Simulation summary

We ran DFT-LDA on a (001)-oriented Ni3Sn2Bi2 surface in C2/m, monoclinic (15.6 Å film) and found that its calculated energy gap is 0.00 eV.

When a 2D sheet of WSSe in P-3m1, trigonal (1 layer) is calculated with PBE+D3(BJ), the cleaving energy is 0.57 J/m^2.

We ran WC on NaLiSe in F-43m (remark: doubtful: it includes the strain energy of another functional's geometry) and found that its Li2Se–Na2Se mixing energy (Fm-3m endmembers as reference) is 62.21 meV atom⁻¹.

When wurtzite aluminium phosphide in P63mc, hexagonal is calculated with HSE06@PBE, the calculated smallest direct gap is 3.227 eV. In experiments on AlP (zincblende, F-43m), the smallest direct gap is 3.62 eV (300 K, excitonic gap, photoluminescence).

We ran HSE06@PBE on the (11-20) surface of RbKGeF6 in P3m1 (8.8 Å film) and found that its calculated smallest direct gap is 7.531 eV.

We ran SevenNet-l3i5+D3(BJ) (machine-learned potential) on RbAlHf2SO5 in Pmmm, orthorhombic and found that its arithmetic mean of the Voigt and Reuss shear moduli is 69.18 GPa, its aggregate Young's modulus Y (VRH) is 176.6 GPa, its maximum zone-centre phonon frequency ω_max of the modelled cell is 782.6 1/cm, its VRH Poisson's ratio is 0.276, its longitudinal wave velocity of the polycrystalline aggregate is 6.139 km s⁻¹ and its S-wave velocity of the polycrystalline material is 3.414 km s⁻¹.

When a neutral chlorine self-interstitial in LaBi2O4Cl in P4/mmm, tetragonal (32-atom cell, from the pure elements) is calculated with r²SCAN, the formation energy is 2.70 eV.

When a (11-20)-oriented ordered AlP0.5As0.5 surface in P3m1, trigonal (5.9 Å film) is calculated with DFT-LDA, the surface energy per unit area is 0.95 J/m^2.

When the (11-20) surface of InAlBi2 in R-3m (8.5 Å film) is calculated with GGA-PBE, the mean nearest-neighbour distance is 2.963 angstrom, the distance between the top and bottom atomic planes of the slab is 7.289 angstrom and the minimum distance between any two atoms is 2.886 angstrom.

When a neutral interstitial oxygen atom in GeSi2N4 in I-42d, tetragonal (28-atom cell) is calculated with GGA-PBEsol, the maximum displacement of a host atom from its unrelaxed position is 0.518 angstrom.

We ran GGA-PBEsol on the (11-20) surface of RbGdSe2 in R-3m (6.3 Å film) and found that its ionisation energy is 4.01 eV.

When ordered SnS1.5Te0.5 in R-3m, rhombohedral is calculated with HSEsol, the calculated largest gap near E_F is 0.466 eV and the calculated highest occupied to lowest unoccupied eigenvalue gap is 0.466 eV.

We ran GGA-PBEsol on a (110)-oriented rutile zinc difluoride surface in P42/mnm, tetragonal (13.3 Å film) and found that its surface energy per unit area is 0.46 J/m^2.

We ran r2SCAN+SOC on a (010)-oriented ordered RuP0.5Sb0.5 surface in Pmn21, orthorhombic (19.4 Å film) and found that its DOS within ~0.2 eV of E_F is 0.614 states/eV per atom.

We ran GGA-PBEsol on ordered Ba0.75Sr0.25Cl2 in Pm-3m, cubic and found that its longitudinal wave velocity of the polycrystalline aggregate is 3.843 km s⁻¹, its S-wave velocity of the polycrystalline material is 1.942 km s⁻¹ and its Debye temperature from elastic wave velocities is 207.5 K.

We ran GGA-PBEsol on P substituting for S (site 2 of 2) in Zn3S2Se in P3m1 (1 in 8) and found that its lattice constant a is 3.840 angstrom, its c-axis lattice parameter is 9.495 angstrom, its average distance from the impurity site to the 4 nearest atoms is 2.295 angstrom and its change in average atomic volume is 0.012 %.

When a (110) film of TaTiRu2 (about 9 Å thick) is calculated with DFT-LDA, the vacuum work function is 4.85 eV.

We ran GGA-PBE on the (100) surface of Ni2MnGa in I4/mmm (5.7 Å film) and found that its mean nearest-neighbour distance is 2.478 angstrom, its distance between the top and bottom atomic planes of the slab is 4.022 angstrom and its minimum distance between any two atoms is 2.395 angstrom.

When fluorine replacing oxygen (site 5 of 6) in Mg2CdZn3O6 in P3m1, trigonal (1 in 18) is calculated with DFT-LDA (remark: doubtful), the total spin moment per cell is 0.000 μB and the maximum site-projected spin moment is 0.000 μB.

When PdPt3Se8 in R-3, rhombohedral is calculated with GGA-PBE (remark: doubtful: it includes the strain energy of another functional's geometry), the PdSe2–PtSe2 mixing energy (Pa-3 endmembers as reference) is 2.175 meV atom⁻¹.

When lithium replacing zinc in ZnGeCSe in I212121, orthorhombic (25% Li) is calculated with r2SCAN+D3(BJ), the total spin moment per cell is 0.991 μB and the maximum site-projected spin moment is 0.223 μB.

When GeSnO4 in P21/c is calculated with MS2 (remark: doubtful: it includes the strain energy of another functional's geometry), the E_f is -1.84 eV per atom.

When a (11-20)-oriented GaAl2SbAs2 surface in P3m1, trigonal (8.4 Å film) is calculated with HSEsol, the electron affinity is 3.98 eV.

When a (11-20)-oriented PtNiSi surface in P3m1, trigonal (5.8 Å film) is calculated with RPBE, the vacuum work function is 4.63 eV.